DFT results

Crystal, Symmetry, System, Functional, Remark, Isotropic part of the ²⁹Si hyperfine tensor [MHz], ²⁹Si anisotropic hyperfine parameter b (with A∥ = a + 2b) [MHz]
diamond cubic Si, Fd-3m, "Mn on Si's site, charge -2, spin 5/2, about Td symmetry, nucleus: Si with 4 Si at 2.33 to 2.36 Å, 3.87 Å from the atom with the most spin, mean of 12 alike", DD-PBE0 on HSE06 geometries, "rough, as it's sensitive to the k-mesh; the isotropic part lacks core polarization", -4.97, -0.41
β-Si3N4, P63/m, "C on Si's site, charge -3, spin 1/2, about C1 symmetry, nucleus: Si with 4 N at 1.71 to 1.74 Å, 2.53 Å from the atom with the most spin", r2SCAN on HSE06 geometries, this charge is never the stable one; the isotropic part lacks core polarization, -62.9, -3.71